Simulation summary

ordered Zr0.2Ti0.8N (space group I4/m), P-for-N substitution (PN) (next to 5 Ti and 1 Zr), substitution level 1/15 by DFT-PBEsol => substitutional energy 3.70 eV